{"compound": "clean TiN (100) facet", "system": "reaction [C6H6N]* + Ru(chd)(CO)3 → [C6H6N]Ru(chd)(CO)2* + CO (Ru(chd)(CO)3 = tricarbonyl(1,3-cyclohexadiene)ruthenium) at a full inhibitor layer of aniline (bound by aniline → C6H6N* + ½ H2; 4.5 per nm²), less one molecule per cell,, surface cell area 1.78 nm²", "method": "optB88-vdW//r2SCAN+rVV10", "remark": "not checked against measurements", "reaction energy from the separated reactants to the adsorbed products [eV]": 0.57}
{"compound": "non-crystalline SiO₂ with 4.1 surface OH groups per square nanometer", "system": "reaction O-H* + HfCl4 → O-HfCl3* + HCl at a full inhibitor layer of octylphosphonic acid (bound by OctPO3H2 + OH* → PC8H18O3* + H2O; 4.1 per nm²), less one molecule per cell,, 1.45 nm² supercell, gas pressure 10 Pa", "method": "transition-state theory on ωB97M-V//r2SCAN+rVV10", "remark": "not checked against measurements; from a constrained structure, not a true saddle; one patch of a glass that a learned potential made; the reference layer relaxed to a lower form; the slab has a lower form; the top may be a constrained point on the way into the layer; with estimated vibrations", "log10 of the net rate per site in s⁻¹ at 150 °C, for this reaction in the absence of competing ones": 2.0, "log10 of the net rate per site in s⁻¹ at 250 °C, for this reaction in the absence of competing ones": 1.5, "log10 of the net rate per site in s⁻¹ at 350 °C, for this reaction in the absence of competing ones": 1.2}
{"compound": "non-crystalline HfO₂ with 6.7 surface OH groups per square nanometer", "system": "reaction O-H* + SiCl4 → O-SiCl3* + HCl, surface cell area 1.19 nm²", "method": "r2SCAN+rVV10", "remark": "not checked against measurements; one patch of a glass that a learned potential made", "reaction energy from the separated reactants to the adsorbed products [eV]": -1.19, "overall energy change of reaction from isolated reactants to isolated products [eV]": -0.86, "by-product desorption energy [eV]": 0.32}
{"compound": "bare W(110) slab", "system": "reaction Mo(NtBu)2(NMe2)2 → Mo(NtBu)(NMe2)2* + NtBu* (Mo(NtBu)2(NMe2)2 = bis(tert-butylimido)bis(dimethylamido)molybdenum) at a full inhibitor layer of aniline (bound by aniline → C6H6N* + ½ H2; 2.7 per nm²), less one molecule per cell,, surface cell area 1.48 nm²", "method": "rev-vdW-DF2//r2SCAN+rVV10", "remark": "not checked against measurements", "reaction energy from the separated reactants to the adsorbed products [eV]": -1.33}